WC gives the (11-20) surface of PbSnSTe (R3m) (8.6 Å film) an electron affinity of 3.70 eV.
DFT (PBEsol) predicts that the (001) surface of LiCu2F5 (Cmcm) (4.9 Å film) has a magnetic moment of 0.25 μB per atom.